{"compound": "amorphous SiO2 with 4.1 OH per nm²", "system": "MoO2Cl2 adsorbed on a full inhibitor layer of phenol (bound by phenol + OH* → C6H5O* + H2O; 4.1 per nm²), 1.45 nm² cell, gas at 10 Pa", "method": "transition-state theory on r2SCAN+rVV10", "remark": "not checked against measurements; one patch of a glass that a learned potential made; the slab has a lower form; with estimated vibrations", "log10 of the equilibrium fractional coverage by the intact molecule, ignoring reactions (400 °C)": -9.7}
{"compound": "bare Cu(111) surface", "system": "reaction Ru(EtCp)2 → C14H17Ru* + H* (by C-H scission; Ru(EtCp)2 = bis(ethylcyclopentadienyl)ruthenium) at a full inhibitor layer of butyltrihydroxysilane (bound by Si(nBu)(OH)3 → SiC4H11O3* + ½ H2; 5.4 per nm²), less one molecule per cell,, 1.48 nm² cell", "method": "optB88-vdW//r2SCAN+rVV10", "remark": "not checked against measurements; a higher saddle may lie on the way; an unconfirmed saddle; the inhibitors move aside, over an unknown barrier; the reference layer relaxed to a lower form", "transition-state energy (relative to the separated reactants) [eV]": 2.33, "activation barrier (from the adsorbed state) [eV]": 3.10, "shift of the transition-state energy by the inhibitor (inhibited less uninhibited surface, each at its best site) [eV]": 2.15}
{"compound": "amorphous Si3N4 with 4.3 NH2 and 4.3 NH per nm²", "system": "reaction [C6H5O]* + Ru(EtCp)2 → EtCp* + [C6H5O]Ru(EtCp) (Ru(EtCp)2 = bis(ethylcyclopentadienyl)ruthenium) at a full inhibitor layer of phenol (bound by phenol → C6H5O* + H*; 1.7 per nm²), 1.16 nm² cell, gas at 10 Pa", "method": "transition-state theory on optB88-vdW//r2SCAN+rVV10", "remark": "not checked against measurements; from a constrained structure, not a true saddle; its edge-sharing tetrahedra may be unusually reactive; one patch of a glass that a learned potential made; the slab has a lower form; with estimated vibrations", "log10 of the rate constant of the reaction from the adsorbed state in s⁻¹ (250 °C)": -39.1}
{"compound": "hydroxylated monoclinic ZrO2(-111), with 4.5 bridging OH per nm², carrying the product of O-H* + Mo(MeCp)(CO)2(NO) → O-Mo(CO)2(NO)* + MeCpH", "system": "reaction Mo(CO)2(NO)* + H2 → MoH(CO)2(NO)* + H* (with that H on an atom that held the fragment), 1.33 nm² cell", "method": "ωB97M-V//r2SCAN+rVV10", "remark": "not checked against measurements; the reference surface relaxed to a lower form", "activation barrier (from the adsorbed state) [eV]": 0.41, "transition-state energy (relative to the separated reactants) [eV]": 0.33, "reaction energy (from the separated reactants to the adsorbed products) [eV]": -1.20}
{"compound": "amorphous Al2O3 with 7.2 OH/nm²", "system": "reaction O-H* + ZnEt2 → O-ZnEt* + C2H6 (ZnEt2 = diethylzinc) at a full inhibitor layer of aniline (bound by aniline + OH* → C6H6N* + H2O; 4.5 per nm²), less one molecule per cell,, 1.11 nm² cell, gas at 10 Pa", "method": "transition-state theory on optB88-vdW//r2SCAN+rVV10", "remark": "not checked against measurements; one patch of a glass that a learned potential made; the slab has a lower form; with estimated vibrations", "log10 of the reverse rate constant in s⁻¹ (250 °C)": -4.2, "log10 of the reaction probability per collision (250 °C)": -9.0}
{"compound": "W(110) with a (2×1) array of threefold-coordinated O adatoms at a coverage of 0.5 ML", "system": "reaction MoO2Cl2 → MoO2Cl* + Cl* at a full inhibitor layer of aniline (bound by aniline → C6H6N* + ½ H2; 3.5 per nm²), 1.70 nm² cell, gas at 10 Pa", "method": "transition-state theory on r2SCAN+rVV10", "remark": "not checked against measurements; from a constrained structure, not a true saddle; the product can fall back, so it assumes a further step that takes 1 s; the top may be a constrained point on the way into the layer; with estimated vibrations", "log10 of the net rate per site in s⁻¹, ignoring competing reactions (250 °C)": -15.5, "log10 of the net rate per site in s⁻¹, ignoring competing reactions (400 °C)": -15.2, "log10 of the net rate per site in s⁻¹, ignoring competing reactions (550 °C)": -14.9}
{"compound": "GaN(0001) fully covered by OH and H2O in a 3:1 ratio, one per top Ga site", "system": "reaction O-H* + MoO2Cl2 → O-MoO2Cl* + HCl, 1.05 nm² cell", "method": "rev-vdW-DF2//r2SCAN+rVV10", "remark": "not checked against measurements; other bonds change too; the polar slab has an unscreened field; the slab has a lower form", "reaction energy (from the separated reactants to the adsorbed products) [eV]": -0.40, "reaction energy (from the separated reactants to the separated products) [eV]": -0.07, "desorption energy of the gaseous product [eV]": 0.33}
{"compound": "amorphous HfO2 with 6.7 OH per nm²", "system": "GaCl3 adsorbed on a full inhibitor layer of (dimethylamino)trimethylsilane (bound by SiMe3(NMe2) + H* → SiC3H9* + C2H7N; 2.5 per nm²), less one molecule per cell,, 1.19 nm² cell, gas at 10 Pa", "method": "transition-state theory on HSE06-D3(BJ)//r2SCAN+rVV10", "remark": "not checked against measurements; one patch of a glass that a learned potential made; with estimated vibrations", "log10 of the equilibrium fractional coverage by the intact molecule, ignoring reactions (250 °C)": 0.0}
{"compound": "Si0.5Ge0.5(100) with OH on the Si end and H on the Ge end of each dimer, placed on alternate sides of the row", "system": "reaction MoOCl4 → MoOCl3* + Cl* (opening one of the surface's Si-Ge bonds), 1.22 nm² cell", "method": "HSE06-D3(BJ)//r2SCAN+rVV10", "remark": "not checked against measurements; one random arrangement of the alloy", "reaction energy (from the separated reactants to the adsorbed products) [eV]": -1.85}
{"compound": "native oxide of molybdenum, modeled as amorphous MoO3 with 4.1 OH per nm²", "system": "tricarbonyl(trimethylenemethane)ruthenium adsorbed on a full inhibitor layer of butylphosphonic acid (bound by BuPO3H2 + OH* → PC4H10O3* + H2O; 3.4 per nm²), less one molecule per cell,, 1.46 nm² cell", "method": "transition-state theory on HSE06-D3(BJ)//r2SCAN+rVV10", "remark": "not checked against measurements; a structure isn't fully relaxed; one patch of a glass that a learned potential made; the reference layer relaxed to a lower form; with estimated vibrations", "Arrhenius activation energy of molecular desorption (250 °C) [eV]": 0.48, "log10 of the rate constant of molecular desorption in s⁻¹ (150 °C)": 11.8, "log10 of the rate constant of molecular desorption in s⁻¹ (250 °C)": 12.9}
{"compound": "pristine NiAl(110)", "system": "HfCl4 adsorbed on a full inhibitor layer of butanethiol (bound by BuSH → C4H9S* + ½ H2; 6.5 per nm²), 0.92 nm² cell", "method": "r2SCAN+rVV10", "shortest distance from the molecule's Hf to an inhibitor's H [Å]": 3.26, "height of the precursor's Hf above the undisturbed layer's top heavy atom [Å]": 3.7, "net Bader charge of the adsorbed molecule [e]": -0.05}
{"compound": "bare Ru(0001) surface", "system": "reaction HfCp2Me2 → C12H15Hf* + H* (by C-H scission; HfCp2Me2 = bis(cyclopentadienyl)dimethylhafnium) at a full inhibitor layer of butanal (bound by butanal → C4H7O* + ½ H2; 3.8 per nm²), 1.57 nm² cell, gas at 10 Pa", "method": "transition-state theory on rev-vdW-DF2//r2SCAN+rVV10", "remark": "not checked against measurements; assumes that the H is carried off; the inhibitors move aside, over an unknown barrier; with estimated vibrations", "log10 of the net rate per site in s⁻¹, ignoring competing reactions (150 °C)": -18.4, "log10 of the net rate per site in s⁻¹, ignoring competing reactions (250 °C)": -15.5, "log10 of the net rate per site in s⁻¹, ignoring competing reactions (350 °C)": -13.6}
{"compound": "bare TiN(100)", "system": "tricarbonyl(trimethylenemethane)ruthenium adsorbed on a full inhibitor layer of dichlorodimethylsilane (bound by SiMe2Cl2 → SiC2H6Cl* + Cl*; 1.7 per nm²), 1.78 nm² cell, gas at 10 Pa", "method": "transition-state theory on optB88-vdW//r2SCAN+rVV10", "remark": "not checked against measurements; its electronic state is in doubt; with estimated vibrations", "log10 of the equilibrium fractional coverage by the intact molecule, ignoring reactions (250 °C)": -2.3}
{"compound": "a-Si3N4 (4.3 NH2/nm², 4.3 NH/nm²) vs. a-SiO2 (4.1 OH/nm²)", "system": "initial uptake of (cyclopentadienyl)tris(dimethylamido)hafnium with no inhibitor, precursor at 10 Pa", "method": "transition-state theory on rev-vdW-DF2//r2SCAN+rVV10 (no better than guessing on published processes)", "remark": "this method missed its lab check on sticking probabilities; first steps on ideal surfaces, not a film's selectivity; one patch of a glass that a learned potential made; the slab has a lower form; this approach missed its lab check on selectivity; uptake on Si3N4 may be too low", "log10 of the uptake rate on Si3N4 over that on SiO2 (150 °C)": -4.7, "log10 of the uptake rate on Si3N4 over that on SiO2 (250 °C)": -5.4, "log10 of the uptake rate on Si3N4 over that on SiO2 (350 °C)": -5.8}
{"compound": "bare Pt(111) surface", "system": "reaction MoCl5 → MoCl4* + Cl* at a full inhibitor layer of butanethiol (bound by BuSH → C4H9S* + ½ H2; 5.4 per nm²), less one molecule per cell,, 1.67 nm² cell", "method": "optB88-vdW//r2SCAN+rVV10", "remark": "not checked against measurements; the inhibitors move aside, over an unknown barrier", "reaction energy (from the separated reactants to the adsorbed products) [eV]": -1.58}
{"compound": "bare Rh(111) surface", "system": "reaction Ru(EtCp)2 → C14H17Ru* + H* (by C-H scission; Ru(EtCp)2 = bis(ethylcyclopentadienyl)ruthenium) at a full inhibitor layer of aniline (bound by aniline → C6H6N* + ½ H2; 3.0 per nm²), 0.99 nm² cell", "method": "r2SCAN+rVV10", "remark": "not checked against measurements; crowded by its periodic images; r2SCAN+rVV10's magnetism here may be an artefact", "activation barrier (from the adsorbed state) [eV]": 1.91}
{"compound": "Si(110) slab with one H adsorbed on each Si atom of the top layer", "system": "reaction Si-H* + Hf(MeCp)2Me(OMe) → Si-Hf(MeCp)2(OMe)* + CH4 (Hf(MeCp)2Me(OMe) = methoxo(methyl)bis(methylcyclopentadienyl)hafnium), 1.25 nm² cell, gas at 10 Pa", "method": "transition-state theory on optB88-vdW//r2SCAN+rVV10", "remark": "not checked against measurements", "Arrhenius activation energy of desorption of the gaseous product (250 °C) [eV]": 0.13, "log10 of the rate constant of desorption of the gaseous product in s⁻¹ (250 °C)": 11.9}
{"compound": "clean (001) surface of C54-type TiSi2", "system": "reaction C5H7O2* + H2 → Hacac + H* at a full inhibitor layer of acetylacetone (enol) (bound by Hacac → C5H7O2* + H*; 2.6 per nm²), 1.57 nm² cell", "method": "rev-vdW-DF2//r2SCAN+rVV10", "remark": "r2SCAN+rVV10 missed its lab check on layers' densities and losses; from a constrained structure, not a true saddle; the slab has a lower form", "activation barrier (from the adsorbed state) [eV]": 1.01, "transition-state energy (relative to the separated reactants) [eV]": 0.94}
{"compound": "AlN(0001), with NH2 on three in four of the top Al atoms and NH3 on the rest, carrying the product of Ru(PhEt)(Et-chd) → Ru(PhEt)* + Et-chd", "system": "reaction Ru(PhEt)* + H2 → RuH(PhEt·H)*, 1.00 nm² cell", "method": "optB88-vdW//r2SCAN+rVV10", "remark": "not checked against measurements; a structure isn't fully relaxed; the path runs on past a lower product; the polar slab has an unscreened field; the precursor's own reaction is doubtful", "reaction energy (from the separated reactants to the adsorbed products) [eV]": -0.30}
{"compound": "bare Co(0001)", "system": "reaction Ru(cymene)(chd) → Ru(cymene)* + chd* (Ru(cymene)(chd) = (1,3-cyclohexadiene)(p-cymene)ruthenium), 1.47 nm² cell", "method": "RPBE//r2SCAN+rVV10", "remark": "r2SCAN+rVV10 missed its lab check on barriers", "transition-state energy (relative to the separated reactants) [eV]": 2.12}
{"compound": "amorphous WO3 with 4.1 OH per nm² (a model of tungsten's native oxide), carrying the product of O-H* + Ru(cymene)(chd) → O-Ru(chd)(cymene·H)*", "system": "H2 adsorbed, 1.46 nm² cell", "method": "ωB97M-V//r2SCAN+rVV10", "remark": "not checked against measurements; one patch of a glass that a learned potential made", "molecular adsorption energy (negative if bound) [eV]": -0.07}
{"compound": "bare Mo(110) surface", "system": "reaction HfCp2Me2 → HfC6H8* + C5H5* + CH3* (in which further bonds part too; HfCp2Me2 = bis(cyclopentadienyl)dimethylhafnium), 1.12 nm² cell, gas at 10 Pa", "method": "transition-state theory on rev-vdW-DF2//r2SCAN+rVV10", "remark": "this method missed its lab check on sticking probabilities; a higher saddle may lie on the way; other bonds change too; the adsorbed molecule has a nearly broken bond; the saddle covers only part of the step; with estimated vibrations", "Arrhenius activation energy of the reaction from the adsorbed state (250 °C) [eV]": 0.06, "log10 of the rate constant of the reaction from the adsorbed state in s⁻¹ (250 °C)": 12.2}